Compound & Symmetry & System & Functional & Specific surface energy [J m-2] \\
\hline
(100) tetragonal AuPd$_{8}$ surface & I4/mmm & film thickness 16.5 Å & PET-MAD-S 1.6 (machine-learned potential) & 1.8 \\